Calculated properties

r2SCAN run on Y2Ru (space group I4/mcm, tetragonal) finished: phonon energy below which half of the resistivity at 77 K lies = 10 meV
r2SCAN run on Ca2Pt2Ga (space group C2/c, monoclinic) finished: phonon energy below which half of the resistivity at 77 K lies = 11 meV
r2SCAN run on BaPtGe3 (space group I4mm) finished: phonon energy below which half of the resistivity at 77 K lies = 13 meV
r2SCAN run on ScRh2Al (space group Fm-3m, cubic) finished: phonon energy below which half of the resistivity at 77 K lies = 18 meV